Simulation summary

GaInMo2O6 in Pm by r2SCAN → mean distance from Ga to its 5 nearest neighbours 1.943 Å, mean distance from In to its 5 nearest neighbours 2.522 Å